Simulation summary

Compound; Symmetry; Case; Functional; Computed minimum direct band gap [eV]
BeCd2ZnTe4; R3m, rhombohedral; +3% (0001) biaxial strain; GGA-PBEsol; 0.987